DFT results

Compound; Symmetry; Case; Theory; Remark; Result
ordered Sn₀.₈Ge₀.₂Te; #79; electron transport; r2SCAN + spin-orbit coupling; The undoped crystal's own electrons and holes change the coefficient by 10 μV/K or more up to 10¹⁹ per cm³ at 600 K and up to 10²⁰ at 900 K, and the second set's often at heavier doping and lower temperature too. Those values, of which some even have their sign reversed, hang on the gap, and on giving electrons and holes the same relaxation time. r2SCAN usually makes a gap too narrow. HSE06 gives these bands a gap of 0.35 eV; "absolute Seebeck coefficient S(T = 300 K) at doping level N = 1e+18 cm⁻³ -386 μV/K; absolute Seebeck coefficient S(T = 300 K) at doping level N = 1e+19 cm⁻³ -203 μV/K; absolute Seebeck coefficient S(T = 300 K) at doping level N = 1e+20 cm⁻³ -94 μV/K; absolute Seebeck coefficient S(T = 300 K) at doping level N = 1e+21 cm⁻³ -59 μV/K"
CdV2O6; C2/m; electrons; HSE06 + spin-orbit coupling; -; "absolute Seebeck coefficient S(T = 300 K) at doping level N = 1e+18 cm⁻³ -726 μV/K; absolute Seebeck coefficient S(T = 300 K) at doping level N = 1e+19 cm⁻³ -527 μV/K; absolute Seebeck coefficient S(T = 300 K) at doping level N = 1e+20 cm⁻³ -330 μV/K; absolute Seebeck coefficient S(T = 300 K) at doping level N = 1e+21 cm⁻³ -137 μV/K"
ZnCuAgSiTe₄; #82; valence-band holes; HSE06 + spin-orbit coupling; -; "absolute Seebeck coefficient S(T = 300 K) at doping level N = 1e+18 cm⁻³ 358 μV/K; absolute Seebeck coefficient S(T = 300 K) at doping level N = 1e+19 cm⁻³ 193 μV/K; absolute Seebeck coefficient S(T = 300 K) at doping level N = 1e+20 cm⁻³ 97 μV/K; absolute Seebeck coefficient S(T = 300 K) at doping level N = 1e+21 cm⁻³ 32 μV/K"
Sn₂MgO₅; #63; electron transport; r2SCAN + spin-orbit coupling; -; "absolute Seebeck coefficient S(T = 300 K) at doping level N = 1e+18 cm⁻³ -338 μV/K; absolute Seebeck coefficient S(T = 300 K) at doping level N = 1e+19 cm⁻³ -156 μV/K; absolute Seebeck coefficient S(T = 300 K) at doping level N = 1e+20 cm⁻³ -43 μV/K"